Simulation summary

transition-state theory on RPBE with r²SCAN+rVV10's prefactor predicts that a lone copper adatom at an A step on Cu(111) whose edge has tantalum in every second site (remark: the same calculation in r2SCAN+rVV10 missed its lab check on barriers; the added element's arrangement is assumed) has a rate constant k(25 °C) per path for hops along the step's lower edge of 1.5e+07 s⁻¹, a rate constant k(100 °C) per path for hops along the step's lower edge of 1.8e+08 s⁻¹, a rate constant k(250 °C) per path for hops along the step's lower edge of 3.1e+09 s⁻¹ and a rate constant k(400 °C) per path for hops along the step's lower edge of 1.5e+10 s⁻¹.

transition-state theory on RPBE with r²SCAN+rVV10's prefactor predicts that a single Mo adatom at a close-packed step of Ir(100) (remark: the same calculation in r2SCAN+rVV10 missed its lab check on barriers) has a rate constant k(25 °C) per path for hops along the step's lower edge of 1.4e-06 s⁻¹, a rate constant k(100 °C) per path for hops along the step's lower edge of 0.0078 s⁻¹, a rate constant k(250 °C) per path for hops along the step's lower edge of 150 s⁻¹ and a rate constant k(400 °C) per path for hops along the step's lower edge of 36000 s⁻¹.

transition-state theory on r²SCAN+rVV10 with PBEsol's prefactor gives one W adatom at the triangular-microfaceted B step of the Rh(111) surface (remark: this method missed its lab check on barriers; the adatom is metastable, as it's lower once it enters or rearranges the surface; the slab's magnetism may be an artefact) a rate constant k(25 °C) per path for hops along the step's lower edge of 1000 s⁻¹, a rate constant k(100 °C) per path for hops along the step's lower edge of 72000 s⁻¹, a rate constant k(250 °C) per path for hops along the step's lower edge of 9.4e+06 s⁻¹ and a rate constant k(400 °C) per path for hops along the step's lower edge of 1.4e+08 s⁻¹.

transition-state theory on r²SCAN+rVV10 predicts that a lone Rh adatom at a step of Mo(110) whose edge runs along a close-packed row (remark: this method missed its lab check on barriers; the slab's magnetism may be an artefact) has a rate constant k(25 °C) per path for hops along the step's lower edge of 3900 s⁻¹, a rate constant k(100 °C) per path for hops along the step's lower edge of 220000 s⁻¹, a rate constant k(250 °C) per path for hops along the step's lower edge of 2.3e+07 s⁻¹ and a rate constant k(400 °C) per path for hops along the step's lower edge of 3e+08 s⁻¹.

transition-state theory on RPBE with r²SCAN+rVV10's prefactor gives a lone Ag adatom at a step of W(110) whose edge runs along a close-packed row (remark: the same calculation in r2SCAN+rVV10 missed its lab check on barriers) a rate constant k(25 °C) per path for hops along the step's lower edge of 1e+09 s⁻¹, a rate constant k(100 °C) per path for hops along the step's lower edge of 4.2e+09 s⁻¹, a rate constant k(250 °C) per path for hops along the step's lower edge of 2.1e+10 s⁻¹ and a rate constant k(400 °C) per path for hops along the step's lower edge of 5.2e+10 s⁻¹.

transition-state theory on r²SCAN+rVV10 with PBEsol's prefactor gives a single W adatom at a type-A step edge (square microfacet) of Pt(111) (remark: this method missed its lab check on barriers; the adatom is metastable, as it's lower once it enters or rearranges the surface; the program warned about an electronic state; the slab's magnetism may be an artefact; the prefactor is assumed, and may be tenfold off) a rate constant k(25 °C) per path for hops along the step's lower edge of 4.3e-07 s⁻¹, a rate constant k(100 °C) per path for hops along the step's lower edge of 0.0028 s⁻¹, a rate constant k(250 °C) per path for hops along the step's lower edge of 62 s⁻¹ and a rate constant k(400 °C) per path for hops along the step's lower edge of 16000 s⁻¹.

transition-state theory on RPBE gives a single Al adatom at a B step (with a triangular microfacet) of Co(0001) (remark: the same calculation in r2SCAN+rVV10 missed its lab check on barriers) a rate constant k(25 °C) per path for hops along the step's lower edge of 1.7e+09 s⁻¹, a rate constant k(100 °C) per path for hops along the step's lower edge of 7.7e+09 s⁻¹, a rate constant k(250 °C) per path for hops along the step's lower edge of 4.4e+10 s⁻¹ and a rate constant k(400 °C) per path for hops along the step's lower edge of 1.1e+11 s⁻¹.

transition-state theory on PBEsol gives a single Ru adatom at an A step (with a square microfacet), with Al in every third site of its edge, of Ru(0001) (remark: the same calculation in r2SCAN+rVV10 missed its lab check on barriers; the added element's arrangement is assumed) a rate constant k(25 °C) per path for hops along the step's lower edge of 2.1e-14 s⁻¹, a rate constant k(100 °C) per path for hops along the step's lower edge of 4.3e-09 s⁻¹, a rate constant k(250 °C) per path for hops along the step's lower edge of 0.0048 s⁻¹ and a rate constant k(400 °C) per path for hops along the step's lower edge of 11 s⁻¹.

transition-state theory on PBEsol predicts that a lone Ir adatom at a step of Ta(110) whose edge runs along a close-packed row (remark: the same calculation in r2SCAN+rVV10 missed its lab check on barriers) has a rate constant k(25 °C) per path for hops along the step's lower edge of 1.9 s⁻¹, a rate constant k(100 °C) per path for hops along the step's lower edge of 480 s⁻¹, a rate constant k(250 °C) per path for hops along the step's lower edge of 250000 s⁻¹ and a rate constant k(400 °C) per path for hops along the step's lower edge of 8.2e+06 s⁻¹.

transition-state theory on RPBE with r²SCAN+rVV10's prefactor gives a lone aluminum adatom at a B step on Al(111) whose edge has silicon in every second site (remark: the same calculation in r2SCAN+rVV10 missed its lab check on barriers; a lower route may have been missed; the added element's arrangement is assumed) a rate constant k(25 °C) per path for hops along the step's lower edge of 6.3e+06 s⁻¹, a rate constant k(100 °C) per path for hops along the step's lower edge of 9.1e+07 s⁻¹, a rate constant k(250 °C) per path for hops along the step's lower edge of 1.9e+09 s⁻¹ and a rate constant k(400 °C) per path for hops along the step's lower edge of 1e+10 s⁻¹.

transition-state theory on PBEsol with r²SCAN+rVV10's prefactor predicts that one Cu adatom at the triangular-microfaceted B step of the Au(111) surface (remark: the same calculation in r2SCAN+rVV10 missed its lab check on barriers) has a rate constant k(25 °C) per path for hops along the step's lower edge of 7e+07 s⁻¹, a rate constant k(100 °C) per path for hops along the step's lower edge of 5.6e+08 s⁻¹, a rate constant k(250 °C) per path for hops along the step's lower edge of 6e+09 s⁻¹ and a rate constant k(400 °C) per path for hops along the step's lower edge of 2.2e+10 s⁻¹.

transition-state theory on RPBE with r²SCAN+rVV10's prefactor gives a lone Os adatom at an A-type step edge on the Os(0001) surface (remark: the same calculation in r2SCAN+rVV10 missed its lab check on barriers) a rate constant k(25 °C) per path for hops along the step's lower edge of 4.4e-16 s⁻¹, a rate constant k(100 °C) per path for hops along the step's lower edge of 2e-10 s⁻¹, a rate constant k(250 °C) per path for hops along the step's lower edge of 0.00056 s⁻¹ and a rate constant k(400 °C) per path for hops along the step's lower edge of 2.1 s⁻¹.